First-principles data

- a-In-Zn-O (cation ratio In:Zn = 1:2), In atom (bonded to 5 O at 2.04 to 2.18 Å), quenched structure 4, no defects: r2SCAN (remark: such values missed their lab check, which had only other elements; a learned potential made the glass) ¹¹⁵In nuclear quadrupole coupling constant (C_Q) 120 MHz, asymmetry parameter of the nuclear quadrupole interaction 0.33